{"formula": "one Ta atom on free-standing single-layer trigonal-prismatic (1H) MoS2 with one top-face S vacancy, at 4% biaxial tensile strain", "case": "landing site for approach from below", "xc": "r2SCAN+rVV10", "Bader charge of Ta [e]": 1.38, "Hirshfeld magnetic moment of Ta [μ_B]": 0.03, "total spin moment M_tot [μ_B]": 1, "shortest tantalum–sulfur distance [Å]": 2.26, "shortest tantalum–molybdenum distance [Å]": 2.59}
{"formula": "transition structure of the aqueous acid hydrolysis (H3O⁺) of Si-Ge in the Si(GeH3)3-GeH3 model cluster of SiGe", "case": "3 further explicit waters, etchant at 1 mol/L, direct path with no adduct; at this point: Si-O forms, Si-Ge breaks and 2 H transfers", "xc": "ωB97M-V/SMD//B3LYP-D4", "Wiberg index of the scissile Si–Ge bond to the leaving group": 0.12, "IAO charge on the central Si atom [e]": 0.45, "q_IAO(leaving Ge) [e]": -0.30, "Wiberg bond order of the Si–O bond being formed": 0.53}